Simulation summary

[r²SCAN] orthorhombic ScVAl (space group Imma, orthorhombic): stiffness coefficient c11 = 121 GPa, stiffness coefficient c12 = 56.3 GPa, stiffness coefficient c13 = 71.5 GPa, stiffness coefficient c22 = 178 GPa, stiffness coefficient c23 = 59.5 GPa, stiffness coefficient c33 = 164 GPa
[r²SCAN] rhombohedral Ba2MgAg6Ga (space group R-3m, rhombohedral): stiffness coefficient c11 = 79.5 GPa, stiffness coefficient c12 = 35.8 GPa, stiffness coefficient c13 = 35.5 GPa, stiffness coefficient c33 = 57.8 GPa, stiffness coefficient c44 = 10.5 GPa, stiffness coefficient c14 = -6.4 GPa
[r²SCAN] orthorhombic Y3ZnN (space group Cmcm, orthorhombic): stiffness coefficient c11 = 156 GPa, stiffness coefficient c12 = 50.3 GPa, stiffness coefficient c13 = 48.8 GPa, stiffness coefficient c22 = 127 GPa, stiffness coefficient c23 = 50.1 GPa, stiffness coefficient c33 = 143 GPa
[r²SCAN] orthorhombic RhInGa2 (space group Cmcm, orthorhombic): stiffness coefficient c44 = 30.1 GPa, stiffness coefficient c55 = 74.9 GPa, stiffness coefficient c66 = 58.0 GPa
[r²SCAN] orthorhombic MnPt2Zn8 (space group Immm, orthorhombic): stiffness coefficient c44 = 46.3 GPa, stiffness coefficient c55 = 82.7 GPa, stiffness coefficient c66 = 5.8 GPa
[r²SCAN] monoclinic Hf2Pd2Zn3 (space group C2/m, monoclinic): stiffness coefficient c44 = 79.1 GPa, stiffness coefficient c55 = 60.4 GPa, stiffness coefficient c66 = 51.3 GPa, stiffness coefficient c15 = -8.6 GPa, stiffness coefficient c25 = 2.0 GPa, stiffness coefficient c35 = 16.1 GPa
[r²SCAN] rhombohedral Ag2Zr3OF12 (space group R-3m, rhombohedral): stiffness coefficient c11 = 191 GPa, stiffness coefficient c12 = 85.8 GPa, stiffness coefficient c13 = 45.0 GPa, stiffness coefficient c33 = 86.3 GPa, stiffness coefficient c44 = 25.3 GPa, stiffness coefficient c14 = -3.2 GPa
[r²SCAN] Hf2ZrNi4Bi4 (space group I-42m): stiffness coefficient c11 = 195 GPa, stiffness coefficient c12 = 64.9 GPa, stiffness coefficient c13 = 63.1 GPa, stiffness coefficient c33 = 188 GPa, stiffness coefficient c44 = 55.0 GPa, stiffness coefficient c66 = 59.2 GPa
[r2SCAN+rVV10] C28H40NiO2P2 (space group P-1): stiffness coefficient c24 = 3.1 GPa, stiffness coefficient c25 = 1.1 GPa, stiffness coefficient c26 = 0.2 GPa, stiffness coefficient c34 = 1.6 GPa, stiffness coefficient c35 = 1.6 GPa, stiffness coefficient c36 = -0.9 GPa
[r2SCAN+rVV10] monoclinic Bi2AlTe2BrCl4 (space group C2/c, monoclinic): stiffness coefficient c11 = 44.1 GPa, stiffness coefficient c12 = 9.1 GPa, stiffness coefficient c13 = 12.8 GPa, stiffness coefficient c22 = 46.2 GPa, stiffness coefficient c23 = 21.2 GPa, stiffness coefficient c33 = 29.0 GPa
[r²SCAN] AgSO3F (space group P21): stiffness coefficient c11 = 66.0 GPa, stiffness coefficient c12 = 40.7 GPa, stiffness coefficient c13 = 22.3 GPa, stiffness coefficient c22 = 62.0 GPa, stiffness coefficient c23 = 23.2 GPa, stiffness coefficient c33 = 27.8 GPa
[r²SCAN] orthorhombic ErNiGa (space group Pnma, orthorhombic): stiffness coefficient c44 = 46.3 GPa, stiffness coefficient c55 = 14.5 GPa, stiffness coefficient c66 = 31.2 GPa
[r²SCAN] orthorhombic Ca3Au2Si3 (space group Cmcm, orthorhombic): stiffness coefficient c44 = 34.8 GPa, stiffness coefficient c55 = 51.1 GPa, stiffness coefficient c66 = 37.3 GPa
[r²SCAN] orthorhombic LuAsSe (space group Pnma, orthorhombic): stiffness coefficient c44 = 90.3 GPa, stiffness coefficient c55 = 42.5 GPa, stiffness coefficient c66 = 42.3 GPa
[r2SCAN+U+rVV10] triclinic Mn2Sb3O5I3 (space group P-1, triclinic): stiffness coefficient c24 = 2.2 GPa, stiffness coefficient c25 = 0.1 GPa, stiffness coefficient c26 = 0.5 GPa, stiffness coefficient c34 = 5.7 GPa, stiffness coefficient c35 = -3.6 GPa, stiffness coefficient c36 = 3.5 GPa
[r2SCAN+rVV10] orthorhombic K2PrBr5 (space group Pnma, orthorhombic): stiffness coefficient c44 = 16.8 GPa, stiffness coefficient c55 = 8.9 GPa, stiffness coefficient c66 = 13.3 GPa
[r²SCAN] monoclinic Ta2Nb2C3 (space group C2/m, monoclinic): stiffness coefficient c11 = 428 GPa, stiffness coefficient c12 = 186 GPa, stiffness coefficient c13 = 185 GPa, stiffness coefficient c22 = 459 GPa, stiffness coefficient c23 = 129 GPa, stiffness coefficient c33 = 507 GPa
[r²SCAN] RhPd2Pt3 (space group P4/mmm): stiffness coefficient c11 = 373 GPa, stiffness coefficient c12 = 138 GPa, stiffness coefficient c13 = 184 GPa, stiffness coefficient c33 = 284 GPa, stiffness coefficient c44 = 92.7 GPa, stiffness coefficient c66 = 48.4 GPa
[r²SCAN] rhombohedral CaPd4ZnAl2 (space group R-3m, rhombohedral): stiffness coefficient c11 = 189 GPa, stiffness coefficient c12 = 97.5 GPa, stiffness coefficient c13 = 57.1 GPa, stiffness coefficient c33 = 82.4 GPa, stiffness coefficient c44 = 35.0 GPa, stiffness coefficient c14 = -15.9 GPa
[r²SCAN] orthorhombic CaYAuSi3 (space group Fmmm, orthorhombic): stiffness coefficient c44 = 50.4 GPa, stiffness coefficient c55 = 69.7 GPa, stiffness coefficient c66 = 48.5 GPa
[r2SCAN+rVV10] triclinic C20H24Cd2Cl4N2O4 (space group P-1, triclinic): stiffness coefficient c45 = 1.3 GPa, stiffness coefficient c46 = -0.2 GPa, stiffness coefficient c56 = -0.5 GPa
[r²SCAN] monoclinic KBC9N3F5 (space group P21/c, monoclinic): stiffness coefficient c11 = 21.1 GPa, stiffness coefficient c12 = 9.4 GPa, stiffness coefficient c13 = 8.7 GPa, stiffness coefficient c22 = 15.3 GPa, stiffness coefficient c23 = 5.2 GPa, stiffness coefficient c33 = 18.2 GPa
[r²SCAN] monoclinic ordered Ba0.5Sr0.5O2 (space group C2/m, monoclinic): stiffness coefficient c44 = 31.6 GPa, stiffness coefficient c55 = 29.2 GPa, stiffness coefficient c66 = 36.3 GPa, stiffness coefficient c15 = -7.3 GPa, stiffness coefficient c25 = 1.7 GPa, stiffness coefficient c35 = 11.7 GPa
[r²SCAN] tetragonal Co2Pt3 (space group I4/mmm, tetragonal): stiffness coefficient c11 = 467 GPa, stiffness coefficient c12 = 99.9 GPa, stiffness coefficient c13 = 172 GPa, stiffness coefficient c33 = 324 GPa, stiffness coefficient c44 = 108 GPa, stiffness coefficient c66 = 50.0 GPa